Calculated properties

[r²SCAN] NaLiCa2Lu2Si2O8F4 (space group I41/acd): computed minimum direct energy gap = 5.21 eV
[HSE] InGa2O3N (space group Cc): computed minimum direct energy gap = 2.46 eV, mass density = 6.31 g/cm3
[HSEsol] Pt2OS (space group P-4m2): computed minimum direct energy gap = 1.48 eV, computed Eg (with SOC) = 1.02 eV, mass density = 12.14 g/cm3, energy relative to competing phases = 75 meV per atom
[r²SCAN] Sr6Mn2TiGe3O18 (space group Pmmm): computed minimum direct energy gap = 1.25 eV